Computed values

LAK on r2SCAN geometries gives an O atom (neighbours Ga at 1.82 Å (which has 4 O), Ga at 1.91 Å (4 O), Ga at 2.05 Å (5 O); 1.87 Å from the defect) at an O vacancy (charge +1; the missing O was bonded to 3 Ga; nearest metals Ga at 1.7 Å, Ga at 2.0 Å, Ga at 2.3 Å, Ga at 3.3 Å and Ga at 3.3 Å) in amorphous Ga2O3 (remark: not checked against measurements; a learned potential made the glass; this form is never the stable one in HSE06) an isotropic ¹⁷O hyperfine coupling of -59.8 MHz, a principal ¹⁷O hyperfine value (smallest in size) of -48.3 MHz, a principal ¹⁷O hyperfine value (middle in size) of -48.7 MHz and a principal ¹⁷O hyperfine value (largest in size) of -82.3 MHz.

rev-vdW-DF2//r2SCAN+rVV10 gives the reaction GeH3(g) + H* → GeH4(g) (abstraction by a radical) at a surface Si atom on hydrogen-terminated Si(001)-2×1 surface (periodic cell with a 2.36 nm² cross section) (remark: not checked against measurements) an adsorption energy before reaction (negative if bound) of -0.25 eV, a reaction energy (from the separated reactants to the separated products) of -0.27 eV, a reaction energy (from the separated reactants to the adsorbed products, before desorption) of -0.46 eV and a desorption energy of the gaseous product of 0.19 eV.